Calculated properties

Q: What does r2SCAN+rVV10 give for the (21̄1̄3) facet of LiVCl₆ in R3̄, #148 (remark: perhaps lowered by a distortion)?
A: The surface energy is 0.3 J/m2.